Simulation summary

DD-PBE0 predicts that Y2O2Te (yttrium oxytelluride) (I4/mmm) has a theoretical band-gap energy of 1.86 eV. PBEsol+D3(BJ) gives HgAlInS2Te2 (C2) a theoretical band-gap energy of 0.85 eV. HSE06 gives wurtzite aluminum monophosphide a theoretical band-gap energy of 2.68 eV. In the lab, AlP (phase not stated) shows a band gap of 2.45 eV (approximate). vdW-DF-C09 gives LaNa2BiS4 (P-1) a theoretical band-gap energy of 2.38 eV. HSEsol gives TiV4Nb (F-43m) a theoretical band-gap energy of 0.00 eV. B1WC predicts that InAlO2 (Cm) has a theoretical band-gap energy of 1.71 eV. r2SCAN predicts that Sc4In3N7 (I4/mmm) has a theoretical band-gap energy of 0.87 eV. HSE06@PBE predicts that HfSnO4 (Pmn2_1) (ε = +3% along [001], all other strain components zero) has a theoretical band-gap energy of 3.82 eV. WC predicts that MgY2Ag (Fm-3m) has a theoretical band-gap energy of 0.00 eV. TASK predicts that cubic double perovskite strontium aluminum tantalate (under uniaxial strain of -2% in the [110] direction) has a theoretical band-gap energy of 4.60 eV. HSE06 predicts that NaCrSe2 (P-3m1) (at a pressure of 3 GPa) has a theoretical band-gap energy of 1.49 eV. r2SCAN gives ordered ReSe1.25Te0.75 (P3m1) a theoretical band-gap energy of 0.00 eV. HSE06 predicts that BeHgZn2Se4 (R3m) has a theoretical band-gap energy of 1.34 eV. HSE06@PBE predicts that ordered Ba0.5Sr0.5ZrO3 (Amm2) (-1% biaxial strain parallel to (100)) has a theoretical band-gap energy of 5.12 eV. r2SCAN+SOC predicts that ordered ZrAuAl0.25Ga0.75 (P-43m) (under uniaxial strain of +2% in the [001] direction) has a theoretical band-gap energy of 0.63 eV. LDA predicts that LaFeCN (P4/nmm) (at a pressure of 5 GPa) has a theoretical band-gap energy of 0.00 eV.